When a 2D sheet of ordered GaSe0.5S0.5 (R3m) (thickness of 3 layers) is calculated with vdW-DF-C09, the calculated energy gap is 1.61 eV.
When the (10-11) face of Ir3Rh3Pt (R-3) (film thickness 11.2 Å) is calculated with HSE, the calculated energy gap is 0.00 eV.
When beta-NaFeO2-type CdGeN2 is calculated with r²SCAN, the calculated energy gap is 1.44 eV.
We ran optB88-vdW on the (10-10) face of Mg3RhPt2 (P-3m1) (film thickness 3.8 Å) and found that its calculated energy gap is 0.00 eV.